Computed values

* gas-phase oxidative addition Ir(EtCp)(CO) + SiH4 → IrH(EtCp)(SiH3)(CO): ωB97X-D3(BJ) Ir Hirshfeld charge (product) 0.05 e